Simulation summary

With r2SCAN+rVV10, we obtain for chalcopyrite AgAlTe$_{2}$(101) covered by orthorhombic Nb$_{3}$B$_{4}$(001) (remark: this method failed a lab check: work of separation) an ideal work of separation (W$_{sep}$) of 2.30 J m-2.
Calculations on hexagonal C(0001) covered by L12 VIr$_{3}$(110) with r2SCAN+rVV10 yield an ideal work of separation (W$_{sep}$) of 0.928 J m-2, a shortest interfacial contact distance of 2.25 Å and an interfacial contact potential of 0.476 eV.
Calculations on hexagonal CdSe(11-20) covered by rhombohedral AgScO$_{2}$(01-12) with r2SCAN+rVV10 yield an ideal work of separation (W$_{sep}$) of 0.477 J m-2, a shortest interfacial contact distance of 2.28 Å and an interface dipole (ID) of -0.524 eV.
Calculations on cubic BAs(110) covered by trirutile Bi$_{2}$MgO$_{6}$(110) with r2SCAN+rVV10 yield an ideal work of separation (W$_{sep}$) of 3.45 J m-2, a shortest interfacial contact distance of 1.31 Å and an interface dipole (ID) of 2.03 eV.
Calculations on tetragonal CuInSe$_{2}$(101) covered by half-Heusler HoNiSb(110) with r2SCAN+rVV10 yield an ideal work of separation (W$_{sep}$) of 1.43 J m-2, a shortest interfacial contact distance of 2.36 Å and an interface dipole (ID) of -1.04 eV.
Calculations on rock-salt MgO(100) covered by cubic PbS(100) with r2SCAN+rVV10 yield an ideal work of separation (W$_{sep}$) of 0.507 J m-2, a shortest interfacial contact distance of 2.97 Å and an interface dipole (ID) of -0.195 eV.
Calculations on pyrochlore Gd$_{2}$Sn$_{2}$O$_{7}$(110) covered by monoclinic Lu$_{2}$WO$_{6}$(001) with r2SCAN+rVV10 yield an ideal work of separation (W$_{sep}$) of 1.70 J m-2, a shortest interfacial contact distance of 1.95 Å and an interface dipole (ID) of 0.758 eV.
With r2SCAN+rVV10, we obtain for orthorhombic SrZrO$_{3}$(010) covered by tetragonal Ga$_{2}$AsP(100) [zincblende (110)] an ideal work of separation (W$_{sep}$) of 1.00 J m-2, a shortest interfacial contact distance of 1.97 Å and an interface dipole (ID) of 2.13 eV.